DFT results

[HSE06 on r²SCAN geometries] amorphous InGaZnO4, Zn atom (bonded to 5 O; to 4 O without the defect; 3.43 Å from the defect) at an O vacancy holding one H (charge -1; as H on metal; the missing O was bonded to 2 In and 2 Zn; nearest metals Zn at 1.6 Å, Zn at 2.2 Å, In at 2.3 Å, In at 2.6 Å and Zn at 3.1 Å) (remark: such values missed their lab check; a learned potential made the glass; it may ionize in a larger cell; metals trap two of the electrons, and in HSE06 such forms are almost never as stable as charge +1; includes a lasting rearrangement of the glass): ⁶⁷Zn quadrupole coupling constant (C_Q) = 24.6 MHz